Formula	Space group	Functional	Remark	Pugh's ratio B/G	Longitudinal sound velocity [km s⁻¹]	Speed of sound (transverse waves) [km s⁻¹]	Average acoustic velocity [km s⁻¹]	ΘD [K]	Minimum lattice thermal conductivity κ_min [W/(m K)]
FeMn₆N₂Zn	P4/mmm	r2SCAN	metallic, and in good metals electrons carry most of the heat	1.47	6.03	3.60	3.99	516	1.4
Ag2Cr2SiS6	C2/m	r2SCAN	-	2.47	4.18	2.14	2.40	263	0.64
Cu₆InZn	Pmm2	r2SCAN	metallic, and in good metals electrons carry most of the heat	3.51	4.57	2.08	2.34	298	0.88
O₉P₂Pb₄	P2₁/c	r2SCAN	-	1.49	2.97	1.77	1.96	231	0.57
Ba4NpS6	R-3c	r2SCAN+rVV10	-	1.86	4.00	2.24	2.49	240	0.49
C₁₀H₂₄Cl₄CuN₄S₂	P1̄	r2SCAN+rVV10	-	2.13	4.00	2.15	2.40	330	0.99
Pd₃Pt₂Zn	Cmmm	r2SCAN	metallic, and in good metals electrons carry most of the heat	3.31	4.43	2.06	2.32	281	0.79
CCoMoSi₂Y₂	Cm	r2SCAN	metallic, and in good metals electrons carry most of the heat	2.01	6.07	3.32	3.70	433	1.1